Simulation summary

Rh₅Ta (Cmmm) by LDA -> average DOS within approximately ±0.2 eV of the Fermi level 0.826 states/eV per atom
BeAg2I4 (I-42m) by PBEsol -> reciprocal of the direction-averaged inverse hole effective mass 0.538 m0, VRH shear modulus G 7.05 GPa, aggregate Young's modulus Y (VRH) 18.69 GPa, C11 23.58 GPa, C12 11.31 GPa
ZnPdRhY (F4̄3m) by SevenNet-0 (machine-learned potential) -> bulk modulus 115 GPa
In₅As₄Sb (I4̄m2) by r²SCAN -> bulk modulus 54 GPa
Zn₄CdS₃Se₂ (R3m) by MACE-MPA-0 (machine-learned potential) -> VRH shear modulus G 24.82 GPa, aggregate Young's modulus Y (VRH) 65.29 GPa, C11 93.03 GPa, C12 44.62 GPa, C13 35.44 GPa, C33 113.5 GPa
Sr₄Se₃Te (I4/mmm) by r²SCAN -> crystal density 4.546 g/cc, mean nearest-neighbor separation 3.149 Å, cell parameter a 6.399 Å, c 12.76 Å, mean distance d_avg of the 6 nearest atoms from the Sr site 3.197 Å
Ti₂Ge₅C₇ (R3m), +2.4% biaxial strain in the (0001) plane, other dimensions held by GFN1-xTB (tight binding) -> computed band gap 1.0 eV
BaMg2AgIn (I4mm) by PET-OMat-S (machine-learned potential) (remark: without LO-TO splitting) -> highest phonon wavenumber at q = 0 (without LO–TO splitting) 197 cm-1
NaCa2CsCl6 (R3) by PBEsol -> bulk modulus 25 GPa
GaCa₃O (Pm3̄m), -0.8% biaxial strain in the (001) plane by PBEsol (remark: without LO-TO splitting) -> highest phonon wavenumber at q = 0 (without LO–TO splitting) 315 cm-1
NbZrCO (P4/mmm) by MACE-MPA-0 (machine-learned potential) -> atomic volume 12 Å³/atom
GaLiS₂ (I4̄2d) by r²SCAN -> ΔEf -1.2 eV per atom
Ge₃Si (C2/m) by PBEsol (remark: without LO-TO splitting) -> highest phonon wavenumber at q = 0 (without LO–TO splitting) 392 cm-1
InAgSe₂ (R3m) by TASK -> average DOS within approximately ±0.2 eV of the Fermi level 0.117 states/eV per atom
Al₃Rh₂Mn (P4/mmm), +0.75% biaxial strain in the (001) plane by revTPSS -> magnetic moment 0.4 μ_B/atom
CdZn2HgSeTe3 (Cm) by HSE06 -> computed minimum direct band gap 1.133 eV